At the DFT (r2SCAN) level, an O vacancy in the near-interface region of SiO₂ on polar-face 4H-SiC (2.6 Å into the amorphous SiO2 from interface 2, the C face, (000-1), of 4H-SiC against SiO2, total charge 0, reaction: Si-Si + H2 → Si-H + H-Si) (remark: one path at one site in one model; only H's modes are counted; not checked against measurements) shows a zero-point energy contribution to the forward reaction barrier for hydrogen (¹H) of 0.051 eV, a forward-barrier shift from zero-point motion with deuterium of 0.036 eV, a change in reverse barrier height due to zero-point energy, H case of -0.121 eV, a ΔE_ZPE,rev (D) of -0.085 eV, a ZPE correction to the reaction energy (H) of 0.172 eV and a ZPE correction to the reaction energy (D) of 0.121 eV.

According to DFT (r2SCAN), a near-interface As dangling bond in Al₂O₃/In₀.₅Ga₀.₅As(110) with two As-Ga back bonds and one As-In back bond (1.0 Å into the In0.5Ga0.5As from interface 1, the upper (110) face of In0.5Ga0.5As against Al2O3, total charge 0, reaction: among the atoms of As• + HF, a step that breaks As-H and forms As-H) (remark: one path at one site in one model; a more direct path may be much lower; only H's modes are counted, with one too many at the saddle; not checked against measurements) has a zero-point energy contribution to the forward reaction barrier for hydrogen (¹H) of -0.034 eV, a forward-barrier shift from zero-point motion with deuterium of -0.024 eV, a change in reverse barrier height due to zero-point energy, H case of -0.033 eV, a ΔE_ZPE,rev (D) of -0.024 eV, a ZPE correction to the reaction energy (H) of -0.001 eV and a ZPE correction to the reaction energy (D) of -0.001 eV.

At the r2SCAN+rVV10 level, an O dangling bond with a single Al back neighbor near the interface of an amorphous Al₂O₃ film on monolayer WSe₂ (1.1 Å into the amorphous Al2O3 from interface 2, total charge 0, reaction: O-H + H′2 → O-H′ + HH′) (remark: one path at one site in one model; only H's modes are counted; not checked against measurements) shows a zero-point energy contribution to the forward reaction barrier for hydrogen (¹H) of 0.059 eV, a forward-barrier shift from zero-point motion with deuterium of 0.041 eV, a change in reverse barrier height due to zero-point energy, H case of 0.058 eV, a ΔE_ZPE,rev (D) of 0.041 eV, a ZPE correction to the reaction energy (H) of 0.001 eV and a ZPE correction to the reaction energy (D) of 0.001 eV.

According to rev-vdW-DF2, the reaction Ta((CH3)3CN)(N(CH3)2)2(NH2)* + H* → Ta((CH3)3CN)(N(CH3)2)(NH2)* + HN(CH3)2* on N-terminated ε-TaN(10-11) has a ZPE correction to the forward barrier of -0.06 eV.

At the r2SCAN+rVV10 level, a vacant O site near the amorphous HfO₂/monolayer WS₂ interface (6.1 Å into the amorphous HfO2 from interface 1, total charge 0, reaction: the O vacancy + H2 → 2 H on its cations) (remark: one path at one site in one model; the H2 is bound to the site; only H's modes are counted; not checked against measurements) shows a zero-point energy contribution to the forward reaction barrier for hydrogen (¹H) of -0.080 eV, a forward-barrier shift from zero-point motion with deuterium of -0.056 eV, a change in reverse barrier height due to zero-point energy, H case of -0.054 eV, a ΔE_ZPE,rev (D) of -0.038 eV, a ZPE correction to the reaction energy (H) of -0.025 eV and a ZPE correction to the reaction energy (D) of -0.018 eV.

At the DFT (r2SCAN) level, V_O near the Al₂O₃/GaSb(001) interface (Ga-terminated GaSb) (0.2 Å into the amorphous Al2O3 from interface 1, the upper cation-terminated (001) face of GaSb against Al2O3, total charge +1, reaction: H in the O vacancy → the vacancy + H on a nearby anion) (remark: one path at one site in one model; the products have a lower arrangement; only H's modes are counted; not checked against measurements) shows a zero-point energy contribution to the forward reaction barrier for hydrogen (¹H) of -0.036 eV, a forward-barrier shift from zero-point motion with deuterium of -0.026 eV, a change in reverse barrier height due to zero-point energy, H case of -0.179 eV, a ΔE_ZPE,rev (D) of -0.126 eV, a ZPE correction to the reaction energy (H) of 0.142 eV and a ZPE correction to the reaction energy (D) of 0.101 eV.

According to DFT (r2SCAN), a Si dangling bond (backed by three Si, a centre of the Pb family) near the interface of Si₀.₇₅Ge₀.₂₅(110)/SiO₂ interface with Si₀.₇₅Ge₀.₂₅ pseudomorphically strained to Si (0.9 Å into the Si0.75Ge0.25 from interface 1, total charge -1, reaction: Si-H + H in a bond of the channel → bare Si + H2) (remark: one path at one site in one model; the bonds that change differ from those named; only H's modes are counted; the same calculation in HSE06 missed its lab check) has a zero-point energy contribution to the forward reaction barrier for hydrogen (¹H) of -0.121 eV, a forward-barrier shift from zero-point motion with deuterium of -0.086 eV, a change in reverse barrier height due to zero-point energy, H case of -0.057 eV, a ΔE_ZPE,rev (D) of -0.040 eV, a ZPE correction to the reaction energy (H) of -0.065 eV and a ZPE correction to the reaction energy (D) of -0.046 eV.

At the DFT (r2SCAN) level, regular Si-O bond near the a-HfO₂/a-SiO₂ interface (1.3 Å into the amorphous SiO2 from interface 1, total charge 0, reaction: among the atoms of Si-O + HCl, a step that breaks Cl-H and forms O-H and Si-Cl) (remark: one path at one site in one model; a more direct path may be much lower; more than one step, with one saddle converged; only H's modes are counted, with one too many at the saddle; not checked against measurements) shows a zero-point energy contribution to the forward reaction barrier for hydrogen (¹H) of -0.010 eV, a forward-barrier shift from zero-point motion with deuterium of -0.007 eV, a change in reverse barrier height due to zero-point energy, H case of -0.094 eV, a ΔE_ZPE,rev (D) of -0.067 eV, a ZPE correction to the reaction energy (H) of 0.084 eV and a ZPE correction to the reaction energy (D) of 0.060 eV.

At the DFT (r2SCAN) level, a Si dangling bond (backed by two Si and one O) near the interface of HfSiO4 on Si(001) (0.6 Å into the Si from interface 2, the lower (001) face of Si against HfSiO4, total charge 0, reaction: Si-F + H2O → Si-OH + HF) (remark: one path at one site in one model; only H's modes are counted, with one too many at the saddle; not checked against measurements) shows a zero-point energy contribution to the forward reaction barrier for hydrogen (¹H) of -0.098 eV, a forward-barrier shift from zero-point motion with deuterium of -0.069 eV, a change in reverse barrier height due to zero-point energy, H case of -0.058 eV, a ΔE_ZPE,rev (D) of -0.041 eV, a ZPE correction to the reaction energy (H) of -0.040 eV and a ZPE correction to the reaction energy (D) of -0.028 eV.

At the DFT (r2SCAN) level, a regular O atom near the interface of GeO2 on Ge(001) (0.6 Å into the amorphous GeO2 from interface 1, total charge +1, reaction: H in a bond of the channel → H on the interface's O) (remark: one path at one site in one model; an end point may not be fully relaxed; more than one step, with one saddle converged; the reactants have a lower arrangement; only H's modes are counted; not checked against measurements) shows a zero-point energy contribution to the forward reaction barrier for hydrogen (¹H) of -0.091 eV, a forward-barrier shift from zero-point motion with deuterium of -0.065 eV, a change in reverse barrier height due to zero-point energy, H case of -0.191 eV, a ΔE_ZPE,rev (D) of -0.135 eV, a ZPE correction to the reaction energy (H) of 0.100 eV and a ZPE correction to the reaction energy (D) of 0.071 eV.

At the DFT (r2SCAN) level, a regular Si-O bond near the interface of orthorhombic Hf₀.₅Zr₀.₅O₂(100) on amorphous SiO₂ (0.6 Å into the amorphous SiO2 from interface 1, total charge 0, reaction: among the atoms of Si-O + NH3, a step that breaks Hf-O, Hf-O and N-H and forms Hf-O and O-H) (remark: one path at one site in one model; a more direct path may be much lower; only H's modes are counted, with one too many at the saddle; not checked against measurements) shows a zero-point energy contribution to the forward reaction barrier for hydrogen (¹H) of -0.067 eV, a forward-barrier shift from zero-point motion with deuterium of -0.048 eV, a change in reverse barrier height due to zero-point energy, H case of -0.019 eV, a ΔE_ZPE,rev (D) of -0.013 eV, a ZPE correction to the reaction energy (H) of -0.049 eV and a ZPE correction to the reaction energy (D) of -0.034 eV.

According to DFT (r2SCAN), an As atom with a dangling bond and two back bonds to Ga near the boundary between Al₂O₃ and As-terminated (001) GaAs (0.7 Å into the GaAs from interface 1, the upper As-terminated (001) face of GaAs against Al2O3, total charge 0, reaction: As-H + H′2 → As-H′ + HH′) (remark: one path at one site in one model; an end point may not be fully relaxed; more than one step, with one saddle converged; the path dips below its end; only H's modes are counted, with one too many at the saddle; not checked against measurements) has a zero-point energy contribution to the forward reaction barrier for hydrogen (¹H) of -0.142 eV, a forward-barrier shift from zero-point motion with deuterium of -0.101 eV, a change in reverse barrier height due to zero-point energy, H case of -0.139 eV, a ΔE_ZPE,rev (D) of -0.099 eV, a ZPE correction to the reaction energy (H) of -0.003 eV and a ZPE correction to the reaction energy (D) of -0.002 eV.

According to DFT (r2SCAN), a Si dangling bond back-bonded to three Si atoms near the HfO₂/Si(001) interface (0.7 Å into the Si from interface 2, the lower (001) face of Si against HfO2, total charge 0, reaction: Si-H → bare Si + H on a nearby anion) (remark: one path at one site in one model; only H's modes are counted; the same calculation in HSE06 missed its lab check) has a zero-point energy contribution to the forward reaction barrier for hydrogen (¹H) of -0.073 eV, a forward-barrier shift from zero-point motion with deuterium of -0.051 eV, a change in reverse barrier height due to zero-point energy, H case of -0.180 eV, a ΔE_ZPE,rev (D) of -0.128 eV, a ZPE correction to the reaction energy (H) of 0.108 eV and a ZPE correction to the reaction energy (D) of 0.076 eV.

According to DFT (r2SCAN), an O vacancy near the interface of amorphous SiO2 on β-Ga2O3(-201) (5.1 Å into the amorphous SiO2 from interface 1, total charge 0, reaction: Si-Si + a free H atom → Si• + H-Si, or a bridge of H) (remark: one path at one site in one model; the start is hardly a minimum; only H's modes are counted; not checked against measurements) has a zero-point energy contribution to the forward reaction barrier for hydrogen (¹H) of -0.013 eV, a forward-barrier shift from zero-point motion with deuterium of -0.009 eV, a change in reverse barrier height due to zero-point energy, H case of -0.199 eV, a ΔE_ZPE,rev (D) of -0.141 eV, a ZPE correction to the reaction energy (H) of 0.186 eV and a ZPE correction to the reaction energy (D) of 0.131 eV.

At the DFT (r2SCAN) level, a Ge_2Si≡Ge• centre near the interface of SiO₂ on relaxed Si₀.₂₅Ge₀.₇₅(001) (0.5 Å into the Si0.25Ge0.75 from interface 2, total charge 0, reaction: Ge• + HCl → Ge-Cl + H) (remark: one path at one site in one model; the released atom ends up bonded, not free; more than one step, with one saddle converged; the reactants have a lower arrangement; only H's modes are counted; not checked against measurements) shows a zero-point energy contribution to the forward reaction barrier for hydrogen (¹H) of -0.071 eV, a forward-barrier shift from zero-point motion with deuterium of -0.050 eV, a change in reverse barrier height due to zero-point energy, H case of -0.094 eV, a ΔE_ZPE,rev (D) of -0.067 eV, a ZPE correction to the reaction energy (H) of 0.023 eV and a ZPE correction to the reaction energy (D) of 0.016 eV.

According to DFT (r2SCAN), an N-Al2Ga dangling bond near the polar Al₀.₂₅Ga₀.₇₅N/Si₃N₄ interfaces (0.8 Å into the Al0.25Ga0.75N from interface 2, the N face, (000-1), of Al0.25Ga0.75N against Si3N4, total charge 0, reaction: N-H → bare N + H on a nearby anion) (remark: one path at one site in one model; only H's modes are counted; not checked against measurements) has a zero-point energy contribution to the forward reaction barrier for hydrogen (¹H) of -0.148 eV, a forward-barrier shift from zero-point motion with deuterium of -0.105 eV, a change in reverse barrier height due to zero-point energy, H case of -0.149 eV, a ΔE_ZPE,rev (D) of -0.105 eV, a ZPE correction to the reaction energy (H) of 0.001 eV and a ZPE correction to the reaction energy (D) of 0.001 eV.

At the rev-vdW-DF2 level, the reaction Ru(C2H5)Cp(CO)2* → Ru(C2H5)Cp(CO)* + CO* on Ru(10-11) (remark: the saddle is mainly another motion than the bond's breaking) shows a ZPE correction to the forward barrier of 0.05 eV.

According to DFT (r2SCAN), Si dangling bond with two Si and one O back bonds near the Si(001)/Al₂O₃ interface (0.6 Å into the Si from interface 2, the lower (001) face of Si against Al2O3, total charge 0, reaction: Si-H + HF → Si-F + H2) (remark: one path at one site in one model; r2SCAN's zero-point terms may not suit the hybrids; only H's modes are counted, with one too many at the saddle; not checked against measurements) has a zero-point energy contribution to the forward reaction barrier for hydrogen (¹H) of -0.017 eV, a forward-barrier shift from zero-point motion with deuterium of -0.012 eV, a change in reverse barrier height due to zero-point energy, H case of 0.090 eV, a ΔE_ZPE,rev (D) of 0.064 eV, a ZPE correction to the reaction energy (H) of -0.107 eV and a ZPE correction to the reaction energy (D) of -0.076 eV.

According to r2SCAN+rVV10, a vacant O site near the amorphous HfO₂/monolayer MoS₂ interface (6.1 Å into the amorphous HfO2 from interface 1, total charge 0, reaction: the O vacancy + H2 → 2 H on its cations) (remark: one path at one site in one model; may include a change elsewhere in the stack; only H's modes are counted; not checked against measurements) has a zero-point energy contribution to the forward reaction barrier for hydrogen (¹H) of -0.131 eV, a forward-barrier shift from zero-point motion with deuterium of -0.093 eV, a change in reverse barrier height due to zero-point energy, H case of -0.078 eV, a ΔE_ZPE,rev (D) of -0.055 eV, a ZPE correction to the reaction energy (H) of -0.053 eV and a ZPE correction to the reaction energy (D) of -0.038 eV.